Crystal, Symmetry, System, Functional, Remark, Result
reaction MoO2Cl2* + H* → MoO2Cl* + HCl* on Si-terminated Mo3Si(110), -, -, harmonic transition-state theory on rev-vdW-DF2, this method missed its lab check on barriers, base-10 logarithm of the per-site forward rate constant in s⁻¹ at 200 °C and unit coverages 2.1; base-10 logarithm of the per-site forward rate constant in s⁻¹ at 300 °C and unit coverages 4.2; base-10 logarithm of the per-site forward rate constant in s⁻¹ at 400 °C and unit coverages 5.7; log10 of the reverse reaction rate per site in s⁻¹ at unit coverages and 300 °C 8.7
"SiOCH, modeled as methylated amorphous SiO2 with 2.8 Si-CH3 and 1.4 OH per nm²", -, "reaction [C2H3O2]* + MoO2Cl2 → Cl* + [C2H3O2]MoO2Cl at a full inhibitor layer of acetic acid (bound by AcOH + OH* → C2H3O2* + H2O; 0.7 per nm²), A = 1.45 nm², P = 10 Pa", transition-state theory on HSE06-D3(BJ)//r2SCAN+rVV10, not checked against measurements; an unconfirmed saddle; one patch of a glass that a learned potential made; the slab may have a lower form; with estimated vibrations, "base-10 logarithm of the per-site net rate in s⁻¹ at 250 °C, assuming no competing reactions -7.9; base-10 logarithm of the per-site net rate in s⁻¹ at 400 °C, assuming no competing reactions -6.1; base-10 logarithm of the per-site net rate in s⁻¹ at 550 °C, assuming no competing reactions -5.0"
the gas-phase ion-pair formation e⁻ + BH(CO) → B(CO)⁺ + H⁻ + e⁻, -, -, r2SCAN-D4//ωB97X-D3(BJ), not checked against measurements, 0 K thermochemical limit for the reaction 13.14 eV
O atom adsorbed on Mo(110) at a CH2CHCH2 precoverage of 2.7 nm⁻², -, 1.12 nm² surface supercell, rev-vdW-DF2, -, Bader net charge Q_ads -1.10 e; change in work function due to adsorption 0.02 eV; wavenumber of the stiffest harmonic adsorbate mode 484 cm^-1
SiCl3F(ads) → SiCl3(ads) + F(ads) on NiSi(111) with mixed Ni/Si termination, -, -, RPBE//rev-vdW-DF2, not checked against measurements, ΔEr (each adsorbed species calculated separately) -1.09 eV
formation of SiF2(SiH3)2 and SiH4 from HF and SiF(SiH3)3 in aqueous solution, -, "1 mol dm⁻³ in pure water, undissociated forms, no explicit solvent", r2SCAN-D4/SMD//B3LYP-D4, checked against only a few measurements; the continuum hydrates HF too weakly, change in Gibbs energy on reaction at 25 °C -123.8 kJ mol⁻¹
aqueous [NbO(H3SiO4)(OH)3(H2O)]⁻, -, "distorted octahedral, singlet, ligand bound by 1 O, protonated at O ×3; ligand, in any protonation state: silicate", B3LYP-D4/C-PCM with no outer waters, -, O–H distance for the bond involving the most positive hydrogen atom 0.970 Å; zero-point vibrational energy (ZPVE) 296.6 kJ mol⁻¹; coordination number of Nb 6
AlN, P6_3mc, "(01-12) slab, wurtzite-type slab 18.3 Å thick, geometry optimized in the 1×1 surface cell, corrugated cleavage faces that interpenetrate by 0.61 Å, each with nitrogen outermost, for the aluminum atom 0.49 Å deeper than the top atom of one face", r2SCAN meta-GGA, may depend on the slab's thickness, out-of-plane displacement Δz from the bulk site (positive outward) -0.07 Å; magnitude of the lateral shift from the unrelaxed bulk position 0.29 Å; Bader effective charge Q 2.39 e; d_min(Al-N) 1.837 Å; site-resolved magnetic moment 0.02 μ_B
the reaction MoOBr* → MoO* + Br* on Si-terminated tetragonal MoSi2(112), -, -, rev-vdW-DF2, this method missed its lab check, "forward barrier Ea,fwd, referenced to the adsorbed reactant 0.59 eV"
near-interface Si dangling-bond defect backed by one N and two C at nitrided SiO2 on 4H-SiC(11-20), -, "0.6 Å into the 4H-SiC from interface 2, total charge 0, reaction: Si• + HF → Si-F + H", HSE06 hybrid DFT, one path at one site in one model; not checked against measurements, energy change from the isolated neutral dangling bond and gaseous HF to the initial state 0.48 eV; energy at the top of the minimum-energy path relative to the unreacted neutral dangling bond and isolated HF 1.26 eV; EFS relative to neutral DB + HF(g) -0.40 eV; reaction energy from isolated reactants to isolated products -0.52 eV
one Pt atom on free-standing monolayer GaSe with one Se vacancy in the upper face, -, -, r2SCAN+rVV10, "not checked against measurements; the path crosses beside the opening; a trap on the path costs more to leave; from below, a trap on the path costs more to leave", "out-of-plane diffusion barrier across the sheet from the top side, from the landing site 3.29 eV; crossing barrier from the lower face to the upper face, with the landed adatom as initial state 0.36 eV"
polar orthorhombic (Pca21) HfO2 with La on 12.5% of the cation sites and Mo on 6.25% of the cation sites, -, "stress-free, one quasi-random Hf26La4Mo2O64 cell", r2SCAN+rVV10, -, mean Bader charge on La atoms 2.15 e; mean Bader charge on Hf atoms 2.72 e; mean Bader charge on Mo atoms 2.83 e; mean Bader charge on O atoms -1.33 e
4H-SiC, -, "B_C-H_i pair, 4H polytype, charge 0, Cs symmetry, local vibrational mode: the highest of 2, mainly a stretch of B-H", r2SCAN meta-GGA, -, v = 0 → 1 transition wavenumber in this mode's one-dimensional anharmonic potential 2483 cm^-1; first-overtone band position including anharmonicity 4869 cm^-1; anharmonic v = 0 → 1 transition wavenumber on deuteration (H → D) 1848 cm^-1; hydrogen-to-deuterium ratio of anharmonic vibrational wavenumbers 1.344; relative anharmonic correction to the harmonic frequency -3.8 %
bare InP (110) substrate, -, "S atom (bonded to H and C, and to In of the surface) of intact adsorbed EtSH, at a coverage of 0.68/nm²", r2SCAN ΔSCF on r2SCAN+rVV10 geometries, not checked against measurements, S 2p3/2 core-level shift relative to S bonded to H and C in gas-phase ethanethiol -0.51 eV; initial-state part of the S 2p3/2 shift (relative to S bonded to H and C in gaseous EtSH) 1.83 eV; final-state (screening) part of the S 2p3/2 shift (relative to S bonded to H and C in gaseous EtSH) -2.34 eV
monoclinic HfO2, P2_1/c, "Ta_i defect, M_tot = 0 μ_B at q = +1, M_tot = 1 μ_B at q = 0", HSE06 hybrid DFT, -, total mass-weighted distortion ΔQ (+1/0) 5.90 amu^½ Å; largest atomic displacement between the +1 and 0 charge states 0.46 Å
twin boundary on (32-53) in hcp Ru, -, -, GGA-PBEsol, not checked against measurements, "work of separation, W_sep 5.32 J/m2"